With rSCAN, we obtain for rutile titanium(IV) oxide (#136) (remark: doubtful: it includes the strain energy of another functional's geometry) a relative energy vs. the Pbca polymorph of 6.62 meV per atom.